PBEsol run on tetragonal CsHF2 [I4/mcm], neutral cesium-site vacancy, supercell of 32 atoms finished: total spin moment per cell = 0.997 μB, largest single-site spin moment (m_max) = 0.042 μB
SevenNet-l3i5 (machine-learned potential) run on Zn2SSe [R3m], (11-20) surface, 3.9 Å film finished: specific surface energy = 0.3 J m-2